| formula | space group | case | theory | remark | result |
|---|---|---|---|---|---|
| tetragonal MgF2 | P42/mnm | rutile-type structure, in shear on (001) along [010], other stresses relaxed | r2SCAN meta-GGA | - | volume change (at 21% shear strain) -1.0 %; volume change (at 24.5% shear strain) -1.6 %; volume change (at 28% shear strain) -2.2 %; volume change (at 31.5% shear strain) -3.0 %; volume change (at 33.2% shear strain) -3.7 %; volume change (at 35% shear strain) -4.7 % |
| amorphous Ga-Zn-O with Ga:Zn = 1:5 | - | O atom (bonded to 3 Zn at 1.89 to 1.91 Å), defect-free, quenched sample 3 | HSE06 on r²SCAN geometries | such values missed their lab check; a learned potential made the glass | quadrupole coupling C_Q of ¹⁷O 4.92 MHz |
| 4H-SiC | - | F_C, 4H polytype, hexagonal (h) C site, charge +3 | HSE06 (partly with r²SCAN force constants) + T-matrix | not checked against measurements; the defect's scattering is probably a little low; a charged defect's resonance can depend on the cell's size; rough, as a distortion around the defect is nearly unstable | lowest resonant phonon-scattering frequency (sharp or broad, from the scattering phase shifts) 3.6 THz |
| C | Fd-3m | Be on C's site next to Sn on C's site, charge +1, spin 1/2, about Cs symmetry, nucleus: C with 4 C at 1.52 to 1.56 Å, 1.52 Å from the atom with the most spin, mean of 2 alike | PBEsol on HSE06 geometries | - | isotropic ¹³C hyperfine coupling a -4.21 MHz; axial ¹³C hyperfine coupling b (A∥ = a + 2b) 2.42 MHz; net spin on the atom (in its Voronoi cell) 0.015 electrons |
| oxygen vacancy near the interface between HfO2 and Ga-terminated GaAs(001) | - | 1.1 Å into the amorphous HfO2 from interface 2, the lower cation-terminated (001) face of GaAs against HfO2, at a site bonded to 1 Ga + 2 Hf, Fermi level at the VBM of GaAs, against O2 molecules | HSE06 hybrid DFT | one site in one model; includes a wider rearrangement of the stack; the defect moves or rebonds away from this site; not converged with the cell's size; a lower structure may be missing; not checked against measurements | formation energy (charge +2) 1.01 eV |
| surface step NiCl2* + Si* → NiCl* + SiCl* on the (111) face of nickel | - | - | rev-vdW-DF2 | the saddle is only one stage's, and another may be higher; DFT didn't follow the whole path | Ni-Cl distance in the transition state (breaking bond) 2.19 Å; Cl-Si distance in the transition state (forming bond) 2.48 Å; magnitude of the transition state's imaginary frequency (rigid slab) 69 cm-1; net Bader charge on the adsorbate in the transition state -0.02 e; zero-point correction to the forward barrier -0.02 eV |
| amorphous In-Zn-O with In:Zn = 1:2 | - | Zn atom (bonded to 4 O; 3.91 Å from the defect) at an O vacancy holding two H (charge 0; as two H on metals; the missing O was bonded to 1 In and 3 Zn; nearest metals Zn at 1.9 Å, Zn at 2.0 Å, In at 2.1 Å, Zn at 2.7 Å and Zn at 2.9 Å) | r2SCAN meta-GGA | such values missed their lab check; a learned potential made the glass | quadrupole coupling C_Q of ⁶⁷Zn 26.6 MHz; field-gradient asymmetry η 0.63 |
| ZrO2:Ga (Pca2₁, 6.25% cation-site substitution, 1.56% of O sites vacant for charge balance) | - | (001) film at +1% biaxial strain, one quasi-random Zr30Ga2O63 cell, uniform polarization reversal with the polar and spacer layers swapping roles | DFT-LDA | not checked against measurements | energy of the reversed state relative to the start, with the dopants left in place 19.7 meV per formula unit; spontaneous polarization (half the charge switched along c) 42.1 μC/cm² |
| short-circuited Ni(001)/PbZr0.5Ti0.5O3(001)/Ni(001) capacitor with a tetragonal P4mm film | - | 16 cation planes thick, ending in (Zr,Ti)O2 below and PbO above, ordered alloy, fcc Ni strained to fit the film, single domain, at the top electrode | r²SCAN+rVV10 | this method missed its lab check; an interface reacted; carriers spilled into the film in r2SCAN+rVV10, so barriers and fields reflect a pinned band edge, not the interface; includes any change in the interface's bonding | change in the electron barrier on polarization switching (pointing away from the electrode minus toward it) -0.01 eV; effective screening length 0.000 Å |
| gaseous Zn2(C7H14NS2)4 (C7H14NS2 has SMILES CCCCN(CC)C(=S)[S-]) | - | from the crystal with space group Pbca, 4 formula units per primitive cell, an ordered model of a disordered crystal | rev-vdW-DF2 | - | dipole moment 0.41 D; mean Zn-S bond length 2.380 Å |
| hydrogenated amorphous silicon carbide (SiC:H) with 42% H (modelled as Si40C44H60) | - | reaction Si-CH3 + HBr → Si-Br + CH4 of one molecule with one Si-CH3 bond, at one 1.87 Å bond picked for a low transition state, with the attacked Si bonded to 1 H and 3 C, and the leaving C to 3 H and 1 Si at angles of 107°, 112° and 114° to the bond | r²SCAN+rVV10 | not checked against measurements; the glass is a bond-switching model | energy of the molecule beside the bond before it reacts (relative to the free gas and the empty glass) 0.06 eV |
| cubic ScAl | Pm-3m | helium hopping between interstitial positions, under 1 bar of He, as if the solution stayed dilute and no compound formed | RPBE + harmonic transition-state theory on rescaled r²SCAN geometries and vibrations | not checked against measurements | log10 of the permeability in atoms/(m s) (100 °C) -28.1; log10 of the permeability in atoms/(m s) (400 °C) -8.2; log10 of the permeability in atoms/(m s) (800 °C) 1.1 |